Simulation summary

r²SCAN predicts that glassy Ge₂₉Te₃₇Se₂₈S₆ (remark: a learned potential made the glass) has a static k value of 15.3. r²SCAN gives glassy Si₀.₅₄Mg₀.₃B₀.₁₆O₀.₇₄₄N₀.₅₈₄ (remark: a learned potential made the glass) a static k value of 7.16. r²SCAN predicts that amorphous Al40Si40Ca20 oxide (remark: a learned potential made the glass) has a static k value of 6.39. r²SCAN gives glassy Hf₀.₅₅Al₀.₂₆Ba₀.₁₉O₁.₁N₀.₃₈₇ (remark: a learned potential made the glass) a static k value of 16.0. r²SCAN gives amorphous In56Mg26Si18 oxide (remark: a learned potential made the glass) a static k value of 11.7. r²SCAN gives amorphous Hf83Al17 oxynitride with 5% N (remark: a learned potential made the glass) a static k value of 18.3. r²SCAN predicts that glassy Ge₁₉S₈₁ (remark: a learned potential made the glass) has a static k value of 5.23. r²SCAN predicts that amorphous Ge47S30Te23 (remark: a learned potential made the glass) has a static k value of 24.1. r²SCAN gives glassy Si₀.₆₁Ca₀.₃₄Al₀.₀₅O₀.₉₇₇N₀.₄₃₉ (remark: a learned potential made the glass) a static k value of 9.13. r²SCAN gives glassy (Al₂O₃)₀.₂₈₆(HfO₂)₀.₄₉₆(Y₂O₃)₀.₂₁₈ (remark: a learned potential made the glass) a static k value of 15.6. r²SCAN predicts that melt-quenched amorphous Al2O3-SrO-ZrO2 (molar ratio 69.5:22:8.5) (remark: a learned potential made the glass) has a static k value of 9.40. r²SCAN predicts that glassy Ge₃₈Se₆₂ (remark: a learned potential made the glass) has a static k value of 11.6.